## amorphous InGaO_x (In/Ga = 2/1), In atom (neighbours O at 2.10, 2.11, 2.17, 2.27 and 2.35 Å; H at 1.89 Å; nearest metal Ga at 3.16 Å; 1.89 Å from the defect) at an O vacancy holding one H (charge +1; as H on metal; the missing O was bonded to 3 In and 1 Ga; nearest metals In at 2.2 Å, In at 2.2 Å, In at 2.2 Å, Ga at 2.3 Å and Ga at 4.0 Å)
LAK on r2SCAN geometries results
remark: such values missed their lab check, which had only other elements; a learned potential made the glass; the sign means little, as η is near 1
¹¹⁵In quadrupolar coupling constant C_Q: -174 MHz
EFG tensor asymmetry: 0.88

## amorphous InGaO_x (In/Ga = 1/1), In atom (bonded to 5 O; 3.57 Å from the defect) at an O vacancy holding one H (charge +1; as H on metal; the missing O was bonded to 1 In and 2 Ga; nearest metals Ga at 1.9 Å, In at 2.3 Å, Ga at 2.8 Å, In at 3.5 Å and In at 3.6 Å)
HSE06 on r2SCAN geometries results
remark: such values missed their lab check, which had only other elements; a learned potential made the glass
¹¹⁵In quadrupolar coupling constant C_Q: 438 MHz